Computed values

r2SCAN+rVV10 run on Y3BiO6 in #148 finished: net spin moment = 0.00 μB/atom
r2SCAN+rVV10 run on GeTeS in #2 finished: net spin moment = 0.00 μB/atom
r2SCAN+rVV10 run on MnFeSe2I in #2 (remark: the magnetic order is undecided) finished: net spin moment = 0.12 μB/atom
r2SCAN run on La3O4 in #164 finished: net spin moment = 0.00 μB/atom
r2SCAN run on MgZn3S4 in C2 finished: net spin moment = 0.00 μB/atom
r2SCAN run on Hf6Ge in #57 finished: net spin moment = 0.00 μB/atom
r2SCAN+rVV10 run on Pd12Ag6Hg14Cd15S10 in #115 finished: net spin moment = 0.00 μB/atom
r2SCAN run on WCu in Pbcm finished: net spin moment = 0.00 μB/atom
r2SCAN run on Ca3O2 in #129 (remark: the magnetic order is undecided) finished: net spin moment = 0.02 μB/atom
r2SCAN+rVV10 run on KFeSe2 in #15 finished: net spin moment = 0.00 μB/atom
HSE06 run on InGaV2O6 in C2/m finished: net spin moment = 0.00 μB/atom
r2SCAN+U run on Fe3GaO6 in #8 finished: net spin moment = 0.50 μB/atom
r2SCAN run on In9B in #11 finished: net spin moment = 0.00 μB/atom
r2SCAN+rVV10 run on Zn4SnO5 in #31 finished: net spin moment = 0.00 μB/atom
r2SCAN run on W4Zn3 in #166 finished: net spin moment = 0.00 μB/atom
r2SCAN+U run on Cu2ZnNiO5 in Cmmm finished: net spin moment = 0.00 μB/atom
r2SCAN run on MnFePd2 in #65 finished: net spin moment = 0.00 μB/atom
r2SCAN+rVV10 run on Ga2RuOS2 in P21/c finished: net spin moment = 0.00 μB/atom
HSE06+D3 run on Cu3Sn2O5 in #36 finished: net spin moment = 0.00 μB/atom
r2SCAN run on CaMgO2 in P2/m finished: net spin moment = 0.00 μB/atom
r2SCAN run on NdNiO2 in P4/mmm (remark: 4f moments left out) finished: net spin moment = 0.00 μB/atom
r2SCAN run on YMo2N3 in #193 finished: net spin moment = 0.00 μB/atom
r2SCAN run on Cr8B in #139 finished: net spin moment = 0.10 μB/atom
r2SCAN run on CrNi2Ga2 in #65 finished: net spin moment = 0.00 μB/atom
r2SCAN+rVV10 run on NbCrP3 in #12 finished: net spin moment = 0.00 μB/atom
r2SCAN run on Mn2Ir in #2 finished: net spin moment = 0.00 μB/atom
r2SCAN+U run on NiAs-type MgO in #194 finished: net spin moment = 0.00 μB/atom
r2SCAN+rVV10 run on BiGa3O6 in P21/c finished: net spin moment = 0.00 μB/atom
r2SCAN run on TiMnAs in Pnma finished: net spin moment = 0.69 μB/atom
r2SCAN run on Mg3W5Ag2 in #74 finished: net spin moment = 0.00 μB/atom
r2SCAN run on MnCo3Ga4 in I4/mmm finished: net spin moment = 0.00 μB/atom
r2SCAN+rVV10 run on Na15Sn4IO18F2 in #3 finished: net spin moment = 0.00 μB/atom